Computed values

Na4Mg5Se5Cl4 (Pmn21) by r2SCAN meta-GGA (remark: without LO-TO splitting) → highest zone-center phonon 347 cm⁻¹
Ca3Mg2P8 (C2/m) by r²SCAN+rVV10 → calculated least direct gap 1.24 eV
tetragonal Br3CsSn by r²SCAN+rVV10 → lowest optical vibration 15 cm⁻¹, highest vibration at Γ, with the longitudinal shift 162 cm⁻¹, frequency of Cs in step with its own copies 41 cm⁻¹
LaMgZn (P-62m) by DFT (PBEsol) → volume 24.2 Å³ per atom
KNO (P21/m) by HSE06 hybrid DFT → calculated band gap 4.98 eV
LiBO2 (P21/c) by r²SCAN+rVV10 → magnetic moment 0.00 μB per atom
GeO6Sr2Ti (P4/mmm) by r2SCAN meta-GGA → density 5.68 g/cm³, energy above competing phases 19 meV/atom, cohesive energy 5.89 eV/atom
B2 AgF by r2SCAN meta-GGA → formation energy -1.15 eV per atom; vs lab value: AgF (NaCl type, Fm-3m): formation enthalpy = -48.5 kcal/mol, or -1.05 eV/atom (298 K)